Relaxed structures from a DFT study of Zr on Si's site at the 90° Shockley partial in Si (Fd-3m)

They can include metastable forms and reference structures, such as a clean host or a free molecule. Learned potentials proposed many of the starting structures, and made any amorphous part.

The defect in the dipole's cell (Si575Zr, charge +2), relaxed in r2SCAN:
576
Lattice="18.8602 -18.9094 0.0129 21.0645 18.9094 -0.0214 0 0 15.3992" pbc="T T T"
Si 19.627 -16.154 0.009
Si 21.82 -15.351 0.015
Si 21.729 -12.991 0.012
Si 17.271 -12.219 0.009
Si 23.918 -12.161 0.012
Si 10.541 -9.873 0.012
Si 17.252 -9.851 0.01
Si 23.9 -9.816 0.011
Si 19.48 -9.062 0.011
Si 19.521 -6.699 0.015
Si 26.139 -6.693 0.009
Si 8.267 -5.885 0.007
Si 15.071 -5.908 0.006
Si 21.75 -5.906 0.014
Si 28.356 -5.94 0.029
Si 34.876 -3.734 0.017
Si 28.413 -3.599 0.043
Si 15.173 -3.54 0.008
Si 21.86 -3.547 0.02
Si 3.69 -2.756 0.013
Si 17.447 -2.767 0.011
Si 24.092 -2.747 0.02
Si 17.741 -0.415 0.021
Si 24.332 -0.394 0.023
Si 1.08 0.392 0.013
Si 19.979 0.39 0.009
Si 26.574 0.401 0.009
Si 20.253 2.742 0.015
Si 26.939 2.744 0.027
Si 33.966 2.661 -0.004
Si 7.334 2.79 0.001
Si 13.74 2.887 0.02
Si 22.496 3.545 0.02
Si 15.95 3.594 0.012
Si 16.016 5.93 0.011
Si 22.612 5.905 0.011
Si 29.322 5.866 0.036
Si 31.581 6.632 -0.004
Si 18.228 6.695 0.006
Si 24.852 6.689 0.017
Si 18.259 9.041 0.003
Si 11.645 9.062 -0.009
Si 24.892 9.054 0.005
Si 13.855 9.814 0.018
Si 20.464 9.839 -0.002
Si 27.127 9.836 0.012
Si 20.436 12.196 -0.01
Si 27.109 12.21 -0.003
Si 16.067 12.862 0.007
Si 22.643 12.992 -0.01
Si 22.545 15.352 -0.017
Si 18.138 16.113 -0.019
Si 30.634 -2.895 0.109
Si 3.346 -0.398 0.072
Si 7.628 0.427 0.07
Si 29.239 3.485 0.072
Si 13.85 12.148 0.051
Si 13.349 0.604 0.268
Si 30.982 -0.62 0.58
Si 11.133 0.612 1.258
Si 33.338 -0.578 1.521
Si 11.726 -3.431 1.807
Si 10.572 2.863 1.762
Si 16.297 -16.157 1.919
Si 18.505 -15.354 1.931
Si 18.408 -12.994 1.932
Si 25.019 -12.957 1.923
Si 13.883 -12.267 1.929
Si 20.619 -12.204 1.934
Si 13.887 -9.873 1.925
Si 20.593 -9.844 1.934
Si 27.189 -9.815 1.911
Si 16.128 -9.073 1.937
Si 29.411 -9.095 1.929
Si 9.43 -9.043 1.94
Si 22.804 -9.044 1.937
Si 29.414 -6.774 1.94
Si 16.168 -6.696 1.943
Si 22.839 -6.691 1.939
Si 9.44 -6.639 1.928
Si 18.416 -5.916 1.942
Si 25.057 -5.908 1.934
Si 11.693 -5.831 1.868
Si 18.523 -3.551 1.949
Si 25.152 -3.555 1.941
Si 4.842 -3.532 1.942
Si 33.756 -2.87 1.872
Si 20.773 -2.759 1.945
Si 14.063 -2.71 1.913
Si 27.558 -0.415 1.945
Si 23.25 0.407 1.941
Si 37.713 0.395 1.882
Si 16.964 2.744 1.942
Si 4.069 2.761 1.93
Si 32.71 3.379 1.916
Si 19.188 3.534 1.943
Si 6.223 3.608 1.904
Si 12.707 3.723 1.924
Si 32.704 5.795 1.911
Si 19.298 5.89 1.934
Si 25.965 5.898 1.946
Si 12.731 6.031 1.933
Si 14.949 6.726 1.935
Si 21.518 6.692 1.936
Si 8.34 6.769 1.865
Si 28.26 9.048 1.942
Si 14.959 9.054 1.941
Si 21.561 9.053 1.928
Si 17.17 9.808 1.938
Si 23.783 9.848 1.928
Si 17.15 12.143 1.943
Si 23.765 12.213 1.92
Si 19.33 12.975 1.918
Si 25.988 13.012 1.922
Si 19.234 15.33 1.907
Si 21.417 16.14 1.908
Si 21.085 18.498 1.911
Si 31.611 -6.012 2.005
Si 27.371 -2.78 1.965
Si 7.067 -2.707 1.953
Si 14.531 -0.38 2.015
Si 21.007 -0.402 1.954
Si 4.478 0.414 1.993
Si 16.75 0.389 1.972
Si 30.357 2.657 2.009
Si 23.584 2.754 1.95
Si 25.861 3.53 1.967
Si 28.225 6.657 1.973
Si 31.597 -3.682 2.066
Si 6.79 -0.341 2.104
Si 29.762 0.354 2.317
Si 11.235 -0.346 3.466
Si 34.243 0.341 3.594
Si 36.561 -0.421 3.739
Si 9.464 3.682 3.698
Si 15.053 -13.017 3.85
Si 26.09 -9.07 3.844
Si 12.776 -9.04 3.844
Si 12.797 -6.639 3.825
Si 34.818 -3.598 3.837
Si 10.667 -2.654 3.755
Si 1.104 0.404 3.832
Si 33.971 2.7 3.809
Si 13.68 2.776 3.832
Si 36.198 3.525 3.82
Si 9.444 6.007 3.768
Si 31.6 6.632 3.848
Si 20.431 12.188 3.842
Si 27.152 12.263 3.845
Si 16.029 12.958 3.839
Si 22.635 12.985 3.842
Si 22.534 15.343 3.831
Si 18.116 16.145 3.813
Si 19.631 -16.147 3.858
Si 21.823 -15.346 3.865
Si 21.724 -12.993 3.861
Si 17.278 -12.221 3.857
Si 23.92 -12.196 3.858
Si 10.546 -9.873 3.859
Si 17.259 -9.854 3.858
Si 23.888 -9.851 3.859
Si 19.485 -9.066 3.86
Si 19.525 -6.704 3.862
Si 26.098 -6.74 3.859
Si 28.315 -6.038 3.859
Si 15.058 -5.88 3.866
Si 21.75 -5.909 3.864
Si 8.331 -5.804 3.862
Si 28.337 -3.729 3.872
Si 21.858 -3.552 3.866
Si 15.133 -3.502 3.876
Si 8.319 -3.389 3.853
Si 3.67 -2.763 3.857
Si 17.427 -2.753 3.878
Si 24.085 -2.759 3.865
Si 3.335 -0.404 3.863
Si 17.712 -0.402 3.943
Si 24.286 -0.402 3.866
Si 13.433 0.418 3.909
Si 19.973 0.39 3.91
Si 26.501 0.376 3.851
Si 20.259 2.742 3.871
Si 26.967 2.709 3.896
Si 7.287 2.893 3.857
Si 15.898 3.539 3.862
Si 22.5 3.547 3.873
Si 29.346 5.829 3.908
Si 15.993 5.891 3.859
Si 22.62 5.91 3.862
Si 18.211 6.664 3.86
Si 24.86 6.702 3.864
Si 11.64 6.768 3.855
Si 18.251 9.012 3.855
Si 11.64 9.089 3.861
Si 24.909 9.075 3.853
Si 13.862 9.807 3.869
Si 20.454 9.829 3.852
Si 27.147 9.875 3.856
Si 13.854 12.132 3.893
Si 30.475 -2.872 3.998
Si 29.305 3.427 3.968
Si 7.698 0.603 4.121
Si 29.905 -0.627 4.505
Si 9.903 0.603 5.123
Si 27.711 -0.606 5.575
Si 33.442 -0.429 5.633
Si 10.439 2.849 5.63
Si 11.717 -3.441 5.741
Si 33.719 -2.794 5.746
Si 37.689 0.393 5.672
Si 8.351 6.748 5.718
Si 17.134 12.153 5.748
Si 19.227 15.343 5.74
Si 21.415 16.147 5.749
Si 21.096 18.509 5.722
Si 16.284 -16.159 5.774
Si 18.497 -15.363 5.785
Si 18.401 -13.001 5.786
Si 25.014 -12.944 5.799
Si 13.935 -12.213 5.778
Si 20.613 -12.213 5.788
Si 20.585 -9.854 5.789
Si 13.914 -9.837 5.769
Si 27.194 -9.827 5.766
Si 16.15 -9.055 5.782
Si 22.795 -9.062 5.785
Si 29.402 -9.065 5.796
Si 9.433 -9.05 5.787
Si 16.186 -6.686 5.782
Si 22.824 -6.713 5.791
Si 29.406 -6.742 5.805
Si 9.441 -6.649 5.784
Si 31.615 -6.01 5.823
Si 18.431 -5.912 5.788
Si 25.035 -5.941 5.786
Si 11.688 -5.839 5.764
Si 18.544 -3.552 5.792
Si 25.102 -3.604 5.795
Si 4.826 -3.544 5.776
Si 27.312 -2.892 5.783
Si 20.796 -2.757 5.797
Si 7.038 -2.706 5.769
Si 14.025 -2.704 5.825
Si 21.071 -0.405 5.817
Si 4.312 0.407 5.82
Si 23.308 0.403 5.817
Si 16.947 2.739 5.793
Si 4.065 2.772 5.781
Si 23.594 2.755 5.797
Si 19.18 3.522 5.792
Si 25.863 3.536 5.8
Si 32.851 3.507 5.773
Si 6.227 3.628 5.801
Si 12.653 3.58 5.759
Si 12.698 5.927 5.768
Si 19.297 5.88 5.784
Si 25.967 5.903 5.788
Si 32.778 5.88 5.766
Si 14.915 6.681 5.781
Si 21.517 6.686 5.784
Si 28.221 6.677 5.8
Si 14.945 9.019 5.786
Si 21.561 9.048 5.775
Si 28.258 9.06 5.78
Si 17.151 9.806 5.765
Si 23.782 9.842 5.776
Si 23.761 12.206 5.765
Si 19.319 12.982 5.757
Si 25.981 13.002 5.766
Si 31.597 -3.688 5.862
Si 6.523 -0.374 5.884
Si 16.588 0.396 5.868
Si 30.626 2.687 5.866
Si 14.266 -0.343 5.958
Si 31.269 0.381 6.079
Si 9.811 -0.377 7.31
Si 34.53 0.369 7.538
Si 34.839 -3.647 7.635
Si 10.416 -2.684 7.597
Si 36.733 -0.416 7.634
Si 26.802 0.343 7.606
Si 9.459 3.675 7.59
Si 9.436 5.999 7.646
Si 19.619 -16.154 7.717
Si 21.815 -15.354 7.719
Si 15.06 -13.006 7.711
Si 21.725 -12.993 7.716
Si 17.283 -12.211 7.715
Si 23.915 -12.163 7.715
Si 10.552 -9.869 7.715
Si 17.26 -9.843 7.714
Si 23.898 -9.818 7.714
Si 12.787 -9.06 7.697
Si 19.487 -9.057 7.715
Si 26.108 -9.035 7.692
Si 12.82 -6.673 7.676
Si 19.529 -6.693 7.72
Si 26.138 -6.694 7.711
Si 8.268 -5.885 7.707
Si 15.077 -5.904 7.71
Si 21.759 -5.902 7.72
Si 28.352 -5.929 7.729
Si 28.408 -3.584 7.736
Si 8.192 -3.511 7.697
Si 15.178 -3.536 7.712
Si 21.875 -3.54 7.728
Si 3.688 -2.753 7.712
Si 17.454 -2.764 7.718
Si 24.113 -2.748 7.725
Si 17.755 -0.414 7.733
Si 24.479 -0.404 7.68
Si 1.06 0.391 7.721
Si 20.001 0.386 7.731
Si 20.259 2.738 7.718
Si 27.02 2.708 7.682
Si 34.003 2.695 7.699
Si 7.332 2.791 7.702
Si 13.738 2.888 7.72
Si 22.502 3.54 7.719
Si 29.321 3.462 7.717
Si 36.214 3.536 7.697
Si 15.946 3.596 7.713
Si 16.013 5.932 7.71
Si 22.616 5.901 7.711
Si 29.355 5.851 7.706
Si 31.609 6.638 7.696
Si 11.641 6.744 7.688
Si 18.226 6.694 7.7
Si 24.855 6.686 7.711
Si 18.258 9.039 7.689
Si 11.642 9.069 7.697
Si 24.895 9.053 7.702
Si 13.86 9.804 7.71
Si 20.461 9.844 7.694
Si 27.128 9.84 7.705
Si 13.851 12.132 7.724
Si 20.434 12.203 7.683
Si 27.109 12.213 7.694
Si 16.043 12.925 7.664
Si 22.641 12.997 7.687
Si 22.542 15.358 7.679
Si 18.129 16.13 7.661
Si 30.624 -2.866 7.821
Si 3.333 -0.397 7.776
Si 7.627 0.427 7.771
Si 13.345 0.605 7.97
Si 31.204 -0.616 8.222
Si 11.13 0.612 8.959
Si 33.379 -0.609 9.308
Si 11.726 -3.431 9.508
Si 10.57 2.863 9.462
Si 16.286 -16.172 9.645
Si 18.496 -15.361 9.644
Si 18.403 -13 9.641
Si 25.019 -12.955 9.626
Si 13.887 -12.269 9.637
Si 20.616 -12.205 9.64
Si 13.892 -9.873 9.63
Si 20.596 -9.844 9.638
Si 27.19 -9.81 9.615
Si 16.131 -9.072 9.641
Si 29.406 -9.078 9.636
Si 9.433 -9.044 9.639
Si 22.808 -9.039 9.641
Si 29.412 -6.752 9.648
Si 16.174 -6.693 9.646
Si 22.852 -6.684 9.644
Si 9.441 -6.64 9.628
Si 18.422 -5.913 9.645
Si 25.071 -5.894 9.64
Si 11.693 -5.831 9.57
Si 4.838 -3.532 9.642
Si 33.795 -2.902 9.569
Si 14.062 -2.709 9.614
Si 23.381 0.389 9.625
Si 37.663 0.376 9.623
Si 16.963 2.748 9.641
Si 23.616 2.745 9.632
Si 4.067 2.761 9.632
Si 32.732 3.365 9.633
Si 19.188 3.537 9.64
Si 25.894 3.507 9.619
Si 6.222 3.609 9.606
Si 12.706 3.724 9.624
Si 32.717 5.786 9.619
Si 19.297 5.894 9.63
Si 25.979 5.883 9.624
Si 12.73 6.032 9.633
Si 14.948 6.727 9.634
Si 21.519 6.694 9.631
Si 28.234 6.657 9.638
Si 8.339 6.773 9.568
Si 28.262 9.048 9.626
Si 14.96 9.055 9.637
Si 21.56 9.055 9.623
Si 17.168 9.813 9.611
Si 23.783 9.849 9.623
Si 17.146 12.149 9.588
Si 23.763 12.214 9.616
Si 19.327 12.98 9.608
Si 25.986 13.011 9.62
Si 19.228 15.334 9.591
Si 21.413 16.142 9.603
Si 21.054 18.496 9.621
Si 31.627 -6.05 9.682
Si 31.646 -3.74 9.714
Si 18.537 -3.546 9.654
Si 25.182 -3.54 9.652
Si 20.793 -2.754 9.651
Si 27.407 -2.763 9.673
Si 7.064 -2.707 9.653
Si 14.529 -0.379 9.715
Si 21.091 -0.403 9.651
Si 27.684 -0.413 9.653
Si 4.472 0.413 9.693
Si 16.746 0.392 9.671
Si 30.38 2.702 9.691
Si 6.786 -0.342 9.804
Si 29.895 0.391 9.83
Si 11.233 -0.347 11.165
Si 9.464 3.682 11.397
Si 12.772 -9.043 11.545
Si 26.109 -9.035 11.547
Si 12.796 -6.642 11.525
Si 34.886 -3.696 11.481
Si 10.664 -2.654 11.454
Si 36.475 -0.442 11.49
Si 34.07 0.161 11.484
Si 1.094 0.4 11.533
Si 13.681 2.777 11.53
Si 36.137 3.46 11.54
Si 9.445 6.007 11.468
Si 31.593 6.626 11.545
Si 24.867 6.693 11.546
Si 18.247 9.023 11.543
Si 24.91 9.068 11.544
Si 20.453 9.83 11.547
Si 27.149 9.868 11.549
Si 20.426 12.188 11.536
Si 27.151 12.258 11.541
Si 16.061 12.891 11.519
Si 22.632 12.982 11.538
Si 22.526 15.34 11.53
Si 18.143 16.144 11.514
Si 19.634 -16.149 11.563
Si 21.826 -15.342 11.567
Si 15.022 -13.066 11.559
Si 21.73 -12.986 11.563
Si 17.253 -12.246 11.562
Si 23.927 -12.182 11.56
Si 10.546 -9.878 11.561
Si 17.249 -9.871 11.561
Si 23.905 -9.831 11.561
Si 19.479 -9.073 11.562
Si 19.53 -6.706 11.564
Si 26.14 -6.694 11.565
Si 15.057 -5.881 11.566
Si 21.759 -5.902 11.566
Si 28.356 -5.944 11.574
Si 8.328 -5.805 11.56
Si 28.435 -3.607 11.595
Si 15.133 -3.502 11.575
Si 21.882 -3.543 11.572
Si 8.316 -3.391 11.551
Si 3.665 -2.766 11.557
Si 17.427 -2.752 11.574
Si 30.635 -2.84 11.637
Si 24.118 -2.741 11.574
Si 3.329 -0.407 11.563
Si 17.724 -0.401 11.63
Si 24.408 -0.392 11.591
Si 13.429 0.419 11.607
Si 19.994 0.39 11.584
Si 26.671 0.398 11.6
Si 33.903 2.57 11.551
Si 20.267 2.744 11.562
Si 26.964 2.746 11.582
Si 7.289 2.892 11.557
Si 15.898 3.544 11.561
Si 22.513 3.542 11.554
Si 29.26 3.49 11.62
Si 15.992 5.896 11.559
Si 22.625 5.906 11.552
Si 29.332 5.867 11.588
Si 18.21 6.673 11.553
Si 11.64 6.769 11.554
Si 11.641 9.09 11.558
Si 13.864 9.802 11.572
Si 13.864 12.124 11.587
Si 30.905 -0.503 11.721
Si 7.699 0.602 11.819
Si 9.903 0.602 12.822
Si 10.441 2.848 13.329
Si 11.715 -3.441 13.439
Si 37.683 0.364 13.372
Si 8.358 6.755 13.416
Si 19.227 15.329 13.447
Si 21.096 18.501 13.429
Si 16.276 -16.184 13.473
Si 18.489 -15.37 13.484
Si 18.399 -13.006 13.485
Si 25.02 -12.939 13.497
Si 13.881 -12.27 13.478
Si 20.613 -12.208 13.487
Si 13.888 -9.876 13.467
Si 20.593 -9.845 13.487
Si 27.203 -9.817 13.463
Si 16.128 -9.079 13.48
Si 29.413 -9.053 13.491
Si 9.427 -9.05 13.485
Si 22.807 -9.042 13.483
Si 16.175 -6.703 13.479
Si 22.849 -6.685 13.491
Si 29.425 -6.723 13.502
Si 9.438 -6.649 13.482
Si 31.643 -6.003 13.528
Si 18.422 -5.921 13.485
Si 25.069 -5.891 13.488
Si 11.685 -5.839 13.462
Si 31.706 -3.672 13.548
Si 18.538 -3.558 13.486
Si 4.824 -3.549 13.474
Si 25.173 -3.536 13.502
Si 33.943 -2.956 13.456
Si 20.79 -2.758 13.489
Si 27.405 -2.773 13.514
Si 7.036 -2.709 13.467
Si 14.023 -2.704 13.521
Si 21.066 -0.404 13.497
Si 4.316 0.408 13.514
Si 23.3 0.408 13.489
Si 16.951 2.741 13.489
Si 4.072 2.774 13.479
Si 23.584 2.76 13.493
Si 32.726 3.381 13.48
Si 19.184 3.528 13.483
Si 25.847 3.549 13.496
Si 6.233 3.632 13.5
Si 12.655 3.578 13.457
Si 32.706 5.796 13.473
Si 12.701 5.924 13.464
Si 19.296 5.888 13.479
Si 25.958 5.912 13.486
Si 14.916 6.683 13.485
Si 21.521 6.685 13.478
Si 28.211 6.681 13.503
Si 14.945 9.023 13.494
Si 21.561 9.047 13.472
Si 28.252 9.062 13.482
Si 17.158 9.793 13.47
Si 23.784 9.836 13.471
Si 17.144 12.133 13.458
Si 23.759 12.201 13.463
Si 19.326 12.972 13.462
Si 25.98 12.996 13.465
Si 21.416 16.14 13.455
Si 6.525 -0.376 13.58
Si 27.726 -0.431 13.558
Si 16.588 0.397 13.553
Si 30.387 2.673 13.566
Zr 32.63 -0.716 13.655
Si 14.266 -0.342 13.651
Si 29.996 0.331 13.828
Si 9.813 -0.377 15.009
Si 34.537 0.357 15.165
Si 10.416 -2.685 15.296
Si 36.728 -0.435 15.337
Si 9.461 3.674 15.288
Si 9.438 5.998 15.343
Si 15.045 -13.021 15.403
Si 12.777 -9.067 15.393
Si 26.11 -9.035 15.388
Si 12.816 -6.679 15.372
Si 8.192 -3.511 15.395
Si 36.185 3.521 15.379
Si 11.644 6.738 15.383
